formula  space group  case  functional  V/N [Å³/atom]
Hf2ZrTiO8  P2/m  -  DFT-r2SCAN  12
Ba3ZrTi2O9  Pmm2, no. 25  (001)-plane biaxial strain: +3.6%  DFT-r2SCAN  14